First-principles data

With PBEsol, we obtain for In2GaAl2P5 in I-4m2 (+0.75% shear strain between [110] and [001]) (remark: without LO-TO splitting) a highest zone-center phonon frequency of 434 cm-1.

With r2SCAN, we obtain for ScPdGa in P$\bar{6}$m2 a volume of 17.4 Å³/atom.